Computed values

* zinc-blende ZnS in F-43m: MPB, on r2SCAN with the gap of HSE06 min. pitch of two adjacent waveguides operating at 1550 nm 1897 nm
* tetragonal Ca₂CdN₂ in I4/mmm: MPB, on r2SCAN with the gap of HSE06 min. pitch of two adjacent waveguides operating at 1550 nm 1408 nm